DFT results

Task: estimate the rev-vdW-DF2 result for Bi4S3Te3 [Cm] (remark: doubtful: it relaxed to a cell whose proportions differ from the given one's by over 8%).
Answer: harmonic average of the effective mass of holes over crystal directions 0.719 m0